Computed values

## La6NO5 [#12]
r²SCAN results
shortest interatomic contact: 2.562 Å

## LaRhNiGa2 [#129]
HSE06 results
calculated VBM–CBM gap: 0.00 eV

## Ni2Ge [#194]
SG4 results
DOS within ~0.4 eV of EF: 0.578 states/eV per atom

## Zr5TaZn4 [#123], (110) slab, slab thickness = 9.4 Å
r2SCAN+D3(BJ) results
work function Φ: 4.03 eV

## SnGe2Si4 [#44], neutral Si_Ge (next to 2 Ge and 2 Sn), pure-element reservoirs, 28-atom supercell
GGA-PBEsol results
defect formation energy: 0.08 eV

## Rb2PdF3Br [#38]
HSE06 results
formation energy: -2.08 eV/atom

## Cs2GeCl5Br [#107], (100) slab, slab thickness = 11.0 Å
HISS results
remark: doubtful: it includes the strain energy of another functional's geometry
E_surf: 0.10 J/m^2

## RhCo4Pt3 [#12], (010) slab, slab thickness = 6.6 Å
WC results
magnetization M: 1.20 μB per atom